orthorhombic Sc2NiIrGa4 [Amm2]
functional: r²SCAN
absolute value of the nuclear quadrupole coupling constant of iridium: 182 MHz
frequency of the uppermost Ir NQR line: 91.6 MHz

orthorhombic SrAg2AuIn [Imm2]
functional: r²SCAN
absolute value of the nuclear quadrupole coupling constant of gold: 258 MHz
frequency of the uppermost Au NQR line: 133 MHz

tetragonal LaAu2GaAl [I-4m2]
functional: r²SCAN
absolute value of the nuclear quadrupole coupling constant of gold: 17.3 MHz
frequency of the uppermost Au NQR line: 9.98 MHz

monoclinic NiAu2Zn2 [C2/m]
functional: r²SCAN
absolute value of the nuclear quadrupole coupling constant of gold: 83.6 MHz
frequency of the uppermost Au NQR line: 42.0 MHz

monoclinic KHgMnCl5 [C2/c]
functional: r²SCAN+U+rVV10
absolute value of the nuclear quadrupole coupling constant of mercury: 192 MHz
frequency of the uppermost Hg NQR line: 97.0 MHz

tetragonal La2NiIr4Ge3 [P-4m2]
functional: r²SCAN
absolute value of the nuclear quadrupole coupling constant of nickel: 0.279 MHz
frequency of the uppermost Ni NQR line: 0.139 MHz

monoclinic Ba2AuZn6Ga [C2/m]
functional: r²SCAN
absolute value of the nuclear quadrupole coupling constant of gold: 113 MHz
frequency of the uppermost Au NQR line: 62.5 MHz

Ba4AuIn2 [I4/mmm]
functional: r²SCAN
absolute value of the nuclear quadrupole coupling constant of gold: 75.9 MHz
frequency of the uppermost Au NQR line: 38.0 MHz

orthorhombic Ti3CoAu [Cmcm]
functional: r²SCAN
absolute value of the nuclear quadrupole coupling constant of gold: 191 MHz
frequency of the uppermost Au NQR line: 96.6 MHz

orthorhombic EuIr2B2 [Fddd]
functional: r²SCAN
absolute value of the nuclear quadrupole coupling constant of iridium: 591 MHz
frequency of the uppermost Ir NQR line: 297 MHz

rhombohedral K2IrTa3O12 [R-3m]
functional: r²SCAN
absolute value of the nuclear quadrupole coupling constant of iridium: 309 MHz
frequency of the uppermost Ir NQR line: 154 MHz

monoclinic Ba4AuBi2As2 [C2/m]
functional: r²SCAN+rVV10
absolute value of the nuclear quadrupole coupling constant of gold: 845 MHz
frequency of the uppermost Au NQR line: 423 MHz

monoclinic Ba2Au2Bi3 [C2/m]
functional: r²SCAN+rVV10
absolute value of the nuclear quadrupole coupling constant of gold: 74.6 MHz
frequency of the uppermost Au NQR line: 37.4 MHz

ScIrIn2 [Cmcm]
functional: r²SCAN
absolute value of the nuclear quadrupole coupling constant of iridium: 261 MHz
frequency of the uppermost Ir NQR line: 145 MHz

cubic BaAuGa [P2_13]
functional: r²SCAN
absolute value of the nuclear quadrupole coupling constant of gold: 521 MHz
frequency of the uppermost Au NQR line: 261 MHz

Cu2HgGeTe2Se2 [Fmm2]
functional: r²SCAN+rVV10
absolute value of the nuclear quadrupole coupling constant of mercury: 96.5 MHz
frequency of the uppermost Hg NQR line: 50.1 MHz
EFG asymmetry parameter η at the Ge site: 0.43

hexagonal ThAuSi [P-6m2]
functional: r²SCAN
absolute value of the nuclear quadrupole coupling constant of gold: 155 MHz
frequency of the uppermost Au NQR line: 77.3 MHz
silicon electric field gradient (Vzz): -1.65 ×10²¹ V/m²

Pd2Cu2Ag2Au [C2/m]
functional: r²SCAN
absolute value of the nuclear quadrupole coupling constant of gold: 116 MHz
frequency of the uppermost Au NQR line: 58.0 MHz

monoclinic Li2AuCd2 [C2/m]
functional: r²SCAN
absolute value of the nuclear quadrupole coupling constant of gold: 124 MHz
frequency of the uppermost Au NQR line: 61.8 MHz

CoRhIrPt [P4mm]
functional: r²SCAN
absolute value of the nuclear quadrupole coupling constant of iridium: 62.4 MHz
frequency of the uppermost Ir NQR line: 31.2 MHz
platinum electric field gradient (Vzz): 5.23 ×10²¹ V/m²
EFG asymmetry parameter η at the Pt site: 0.00

orthorhombic SrAuScS3 [Pnma]
functional: r²SCAN
absolute value of the nuclear quadrupole coupling constant of gold: 308 MHz
frequency of the uppermost Au NQR line: 154 MHz

triclinic Hg2OsF8 [P-1]
functional: r²SCAN
absolute value of the nuclear quadrupole coupling constant of osmium: 359 MHz
frequency of the uppermost Os NQR line: 189 MHz

trigonal SrLa2C [P-3m1]
functional: r²SCAN
absolute value of the nuclear quadrupole coupling constant of lanthanum: 20.8 MHz
frequency of the uppermost La NQR line: 4.46 MHz
carbon electric field gradient (Vzz): 0.25 ×10²¹ V/m²

orthorhombic La2Au2Sn [Immm]
functional: r²SCAN
absolute value of the nuclear quadrupole coupling constant of gold: 293 MHz
frequency of the uppermost Au NQR line: 147 MHz